DFT results

Crystal  Symmetry  System  Method  Remark  Defect formation energy [eV]
Se2Te4Zr3  P-3m1  neutral V(Zr) (next to 6 Te), pure-element reservoirs, 36-atom supercell  DFT-LDA  doubtful: it includes the strain energy of another functional's geometry  5.05
AsGa8P7  Fmm2  neutral V(P) (site 2 of 3), pure-element reservoirs, 32-atom supercell  DFT-LDA  doubtful: it includes the strain energy of another functional's geometry  3.63
Ba3OSn  Imma  neutral V(Ba) (12-fold site), pure-element reservoirs, 30-atom supercell  BLYP+D3  doubtful: it includes the strain energy of another functional's geometry  1.79
Bi2LaPd  C2/m  neutral V(Pd), pure-element reservoirs, 32-atom supercell  WC  doubtful: it includes the strain energy of another functional's geometry  0.80
GeMn3Ta2  P63/mmc  neutral V(Ta), pure-element reservoirs, 36-atom supercell  MACE-MPA-0 (machine-learned potential)  -  3.21
LaPSe  Pnma  neutral P vacancy, 24-atom cell, from the pure elements  HSE06 hybrid DFT  doubtful: it includes the strain energy of another functional's geometry  1.07
In2Ru  P4/mmm  neutral In(i), in the indium-rich limit, using a cell of 24 atoms  SCAN+rVV10  doubtful: it includes the strain energy of another functional's geometry  1.72
Cd2HgSTe2  I-4m2  neutral Te(Cd), pure-element reservoirs, 30-atom supercell  DFT (PBEsol)  -  2.28
ScAuGa  P-6m2  neutral Au-on-Ga antisite, 36-atom cell, from the pure elements  rev-vdW-DF2  doubtful: it includes the strain energy of another functional's geometry  0.30
braggite (PdPt3S4)  -  neutral V(Pt) (site 1 of 2), pure-element reservoirs, 32-atom supercell  MACE-MPA-0 (machine-learned potential)  -  1.37
Rh8Sb2Zr  Immm  neutral H(i), pure-element reservoirs, 33-atom supercell  OFR2  doubtful: it includes the strain energy of another functional's geometry  -0.49
Zn3Al2S5Se  R3  neutral Se-on-S antisite (site 1 of 3), 33-atom cell, from the pure elements  HSE06 hybrid DFT  doubtful: it includes the strain energy of another functional's geometry  0.36
Cu3Mo3Pt2  P-4m2  neutral Mo(Cu) (next to 4 Cu, 4 Mo and 4 Pt), pure-element reservoirs, 32-atom supercell  optB86b-vdW  doubtful: it includes the strain energy of another functional's geometry  -0.24
Ag2PRbS2Se2  C2  neutral V(S), pure-element reservoirs, 32-atom supercell  DFT-LDA  doubtful: it includes the strain energy of another functional's geometry  1.64
Al2Co5Ir  Amm2  neutral Co(Al) (site 1 of 2), pure-element reservoirs, 32-atom supercell  DFT (PBEsol)  doubtful: the cells may differ in a second way, such as a distortion that only some of them made, so their differences needn't come from the stated change  0.99
Cu3S4V  I-42m  neutral v(Cu) (site 1 of 2), pure-element reservoirs, 32-atom supercell  DFT (PBEsol)  -  0.99